Simulation summary

PBEsol predicts that the Σ7 (321) symmetric tilt boundary about [-111] in CsCl-type RuAl with tungsten in place of aluminum (solute coverage 1.0 atoms/nm²) (remark: not checked against measurements; the solute's site lies off the boundary plane) has a segregation energy from the same sort of site in bulk RuAl (negative if bound) (most stable site) of 0.20 eV.